DFT results

Eu(OH)F (C2/m) by r²SCAN shifted to the HSE06 gap → theoretical onset above band gap 0.17 eV, onset of direct absorption at 10 per μm 2.39 eV, direct absorption at 589 nm 2.2 per μm, efficiency of an ideal solar cell 0.5 μm thick by direct absorption 20.6 %